diamond cubic Si in Fd-3m, cubic, complex of interstitial H and interstitial N, charge 0 / r2SCAN (remark: such values missed their lab check; one k-point can split like atoms by about 0.3 eV; the frozen core may make Si's shifts 10 to 20% too large) / initial-state Si 2p binding-energy shift from the perfect crystal (mean over 2 atoms 3.5 Å from the defect's centre): 0.07 eV / initial-state Si 2p binding-energy shift from the perfect crystal (mean over 2 atoms 3.7 Å from the defect's centre): 0.06 eV / initial-state Si 2p binding-energy shift from the perfect crystal (mean over 2 atoms 3.8 Å from the defect's centre): -0.10 eV / initial-state Si 2p binding-energy shift from the perfect crystal (one atom 4.7 Å from the defect's centre): -0.14 eV / initial-state Si 2p binding-energy shift from the perfect crystal (one atom 4.8 Å from the defect's centre): -0.15 eV